Calculated properties

CsRbY2Cd2N4 [P222] | MACE-MPA-0 (machine-learned potential) (remark: doubtful: the cell and its end members may not have kept one structure) | ΔH$_{mix}$ relative to RbYCdN$_2$ (P222) and CsYCdN$_2$ (P222) 3.208 meV per atom